Simulation summary

C on N's site next to C on Si's site in beta-Si3N4 (P63/m) was studied in PBE0, where its pair binding energy (C_N^+1 + C_Si^+1 -> (C_N–C_Si)^+2, energy cost of separating the pair) equals 0.67 eV, its pair binding energy (C_N^+1 + C_Si^0 -> (C_N–C_Si)^+1, energy cost of separating the pair) equals 0.88 eV, its pair binding energy (C_N^0 + C_Si^0 -> (C_N–C_Si)^0, energy cost of separating the pair) equals 1.13 eV, its pair binding energy (C_N^-1 + C_Si^0 -> (C_N–C_Si)^-1, energy cost of separating the pair) equals 0.95 eV and its pair binding energy (C_N^-1 + C_Si^-2 -> (C_N–C_Si)^-3, energy cost of separating the pair) equals 0.03 eV. Within r2SCAN, the (001) surface of TcAl6 (Cmcm) (ending in half a plane of Al over Al) is found to have a surface energy per unit area of 1.6 J m⁻². Mg_Al in Al3O3N (R-3m) (at (0, 0, 0), Wyckoff 3a) was studied in r2SCAN with HSE06 band edges (remark: further charges may be stable), where its number of unpaired electrons in the 0 charge state equals 1 and its number of unpaired electrons in the -1 charge state equals 0.00. Within r2SCAN with HSE06 band edges, Ce_Sr in WSr3N4 (Pmn2_1) (crystallographic site 4b, atomic coordinates (0.24, 0.33, 0.5)) (remark: further charges may be stable) is found to have a zero-phonon energy for electron capture at a centre of charge +2 of 1.94 eV, a relaxation energy E_rel (electron capture, initial charge +2) of 0.52 eV, an avg. phonon energy (e⁻ capture at q = +2) of 68 meV, a lower bound on the Huang–Rhys factor S for electron capture in charge state +2 of 7.7, a classical NMP barrier (e⁻ capture, initial charge state +2) of 0.96 eV and a peak photon energy emitted if electron capture by the +2 charge state is radiative of 1.41 eV.